Computed values

r2SCAN+rVV10 predicts that Cs₂PbNb₆Cl₁₈ (space group No. 148) has a calculated least direct gap of 1.22 eV and a calculated band gap with spin-orbit coupling of 1.18 eV.
HSE06 predicts that Cs₂RbTl₃Br₆ (space group No. 12) has a calculated least direct gap of 4.14 eV, a calculated band gap with spin-orbit coupling of 3.82 eV and a calculated least direct gap with spin-orbit coupling of 3.92 eV.
HSE06 predicts that SrSn(PO4)2 (space group P-3) has a calculated least direct gap of 6.15 eV, a calculated band gap with spin-orbit coupling of 5.86 eV and a calculated least direct gap with spin-orbit coupling of 6.14 eV. When SrSn(PO4)2 (phase not stated) is measured, the optical gap is 3.76 eV (UV absorption edge, UV-Vis absorption).
r2SCAN+rVV10 predicts that Cs₂TlAg₃Cl₆ (space group No. 123) has a calculated least direct gap of 2.32 eV and a calculated band gap with spin-orbit coupling of 1.04 eV.
HSE06 gives lead(II) zirconate (PbZrO₃) (space group No. 38) a calculated least direct gap of 3.99 eV, a calculated band gap with spin-orbit coupling of 3.42 eV and a calculated least direct gap with spin-orbit coupling of 3.72 eV.
HSE06 predicts that Li₃AgAt₄ (space group No. 121) has a calculated least direct gap of 3.28 eV, a calculated band gap with spin-orbit coupling of 2.37 eV and a calculated least direct gap with spin-orbit coupling of 2.37 eV.
HSE06 predicts that manganese metatitanate (MnTiO₃) (space group No. 62) has a calculated least direct gap of 2.97 eV.
r2SCAN+rVV10 gives Tl₃CeCl₇ (space group No. 8) a calculated least direct gap of 1.04 eV and a calculated band gap with spin-orbit coupling of 0.91 eV.
HSE06 predicts that AgNpTiO₆ (space group No. 163) has a calculated least direct gap of 1.95 eV, a calculated band gap with spin-orbit coupling of 1.57 eV and a calculated least direct gap with spin-orbit coupling of 1.63 eV.
HSE06 gives C₁₃H₁₀AgF₃N₄O₃S (space group No. 2) a calculated least direct gap of 2.71 eV and a calculated band gap with spin-orbit coupling of 2.68 eV.
HSE06 predicts that LaBr₂Cl (space group No. 11) has a calculated least direct gap of 4.82 eV, a calculated band gap with spin-orbit coupling of 4.69 eV and a calculated least direct gap with spin-orbit coupling of 4.69 eV.
HSE06 predicts that Zn₃(PO₄)₂·H₂O (space group No. 14) has a calculated least direct gap of 5.56 eV and a calculated band gap with spin-orbit coupling of 5.56 eV.
HSE06 gives C₈H₈Br₂CdN₂S₂ (space group No. 2) a calculated least direct gap of 3.83 eV and a calculated band gap with spin-orbit coupling of 3.76 eV.
HSE06 gives RaMg2(AsO4)2 (space group R-3) a calculated least direct gap of 5.68 eV, a calculated band gap with spin-orbit coupling of 5.60 eV and a calculated least direct gap with spin-orbit coupling of 5.60 eV.
HSE06 predicts that Pr₂ZnPdO₆ (space group No. 14) (remark: 4f levels left out) has a calculated least direct gap of 2.96 eV.
HSE06 gives C₁₃H₁₁CdNO₇ (space group No. 2) a calculated least direct gap of 3.92 eV and a calculated band gap with spin-orbit coupling of 3.92 eV.